DFT results

Within r2SCAN+rVV10, amorphous Ge32S48Te20 (remark: a learned potential made the glass; this method failed its lab check; its conductivities tend to be low) is found to have a Allen-Feldman thermal conductivity at 300 K of 0.170 W/(m K) and a thermal diffusivity at 300 K of 0.132 mm²/s.
amorphous Ti0.86Ta0.14O2.07 was studied in r2SCAN+rVV10 (remark: a learned potential made the glass; this method failed its lab check; its conductivities tend to be low), where its Allen-Feldman thermal conductivity at 300 K equals 1.09 W/(m K) and its thermal diffusivity at 300 K equals 0.419 mm²/s.